Calculated properties

- AgCu2Sb3Sn3 in R3: HISS (remark: doubtful: it includes the strain energy of another functional's geometry) enthalpy of mixing ΔH_mix from the P3m1 end members CuSnSb and AgSnSb 17.7 meV per atom